Computed values

Compound  Space group  System  Functional  Remark  Electron-wind coefficient K = Z*_wind ρ for current along the jump (negative for a push along the electron flow) [μΩ·cm]
W  #229  exchange of a solute Si atom with a neighboring W vacancy, jump vector (0.5, 0.5, 0.5) in fractional coordinates, jump length 2.74 Å  PBEsol + a wind-force scattering model  the same calculation in r2SCAN missed its lab check; its sign is often wrong in transition metals  51
Al3Ni  #62  vacancy-mediated Ni self-diffusion jump, jump vector (0.26, 0.5, 0.11) in fractional coordinates, jump length 4.07 Å  LAK + a wind-force scattering model  the same calculation in r2SCAN missed its lab check; its sign is often wrong in transition metals; the jump passes through an intermediate minimum  -305
Rh  Fm-3m  jump of one solute Zr atom into a neighboring Rh vacancy, 2.69 Å jump with fractional vector 0, 0.5, 0.5  PBEsol + a wind-force scattering model  the same calculation in r2SCAN missed its lab check; its sign is often wrong in transition metals  68
Ir  #225  exchange of a solute Al atom with a neighboring Ir vacancy, jump vector (0, 0.5, 0.5) in fractional coordinates, jump length 2.72 Å  LAK + a wind-force scattering model  the same calculation in r2SCAN missed its lab check; its sign is often wrong in transition metals  47